compound & symmetry & system & functional & remark & result \\
\hline
monoclinic FeSeO₃F & P2₁/c, No. 14 & neutral antisite selenium on the iron sublattice, 48-site supercell & LDA+U & not the ground state & net spin moment of the cell 34 μB; largest spin moment on one atom 4.176 μB \\
monoclinic NaPb₂O₆I & P2₁/c, No. 14 & nitrogen dopant on an oxygen site (site 3 of 3), 1-in-24 replacement & GGA-PBEsol & - & net spin moment of the cell 1 μB; largest spin moment on one atom 0.411 μB \\
trigonal In₂Al₄P₅Sb & P3m1, No. 156 & neutral vacancy on the aluminum sublattice (site 4 of 4), 36-site supercell & r2SCAN+D4 & doubtful: the moment doesn't fit the electron count, so bands are partly filled on this k-mesh & net spin moment of the cell 2.111 μB; largest spin moment on one atom 0.310 μB \\
RhGaSe₃ & - & neutral vacancy on the gallium sublattice in a sheet, 20-site supercell & GGA-PBEsol & - & net spin moment of the cell 0.996 μB; largest spin moment on one atom 0.192 μB \\
tetragonal CdIn₂O₄ & I4₁/amd, No. 141 & copper dopant on a cadmium site, 1-in-4 replacement & Hartree-Fock & - & net spin moment of the cell 1 μB; largest spin moment on one atom 0.963 μB \\
tetragonal MgHfZr₆ & P4/mmm, No. 123 & manganese dopant on a zirconium site (next to 4 Hf and 8 Zr), 1-in-24 replacement & r²SCAN & doubtful & net spin moment of the cell 3.78 μB \\
CuAu-ordered CuInS₂ & P4̄m2, No. 115 & selenium dopant on an indium site, 1-in-8 replacement & LDA & - & net spin moment of the cell 0.927 μB; largest spin moment on one atom 0.141 μB \\
orthorhombic Gd₃SbO₇ & Cmcm, No. 63 & hydrogen dopant on an oxygen site (site 1 of 4), 1-in-28 replacement & GGA-PBEsol & doubtful & net spin moment of the cell 83.22 μB; largest spin moment on one atom 6.827 μB \\
Cu2ZnSiS4 & Pmn21 & Ta substituting for Cu, 12.5% Ta & GGA-PBEsol & doubtful: the moment doesn't fit the electron count, so bands are partly filled on this k-mesh & net spin moment of the cell 1.767 μB; largest spin moment on one atom 0.599 μB \\
monoclinic V₂O₅ & Cc, No. 9 & neutral vacancy on the oxygen sublattice (site 3 of 5), 28-site supercell & SCAN+rVV10 & - & net spin moment of the cell 2 μB; largest spin moment on one atom 0.823 μB \\
monoclinic CaGa₄O₇ & C2/c, No. 15 & lead dopant on a gallium site (site 2 of 2), 1-in-8 replacement & LDA & doubtful: the moment doesn't fit the electron count, so bands are partly filled on this k-mesh & net spin moment of the cell 0.847 μB; largest spin moment on one atom 0.160 μB \\
monoclinic ZrO₂ & - & rhodium dopant on a zirconium site, 1-in-8 replacement & LDA & - & net spin moment of the cell 1 μB; largest spin moment on one atom 0.443 μB \\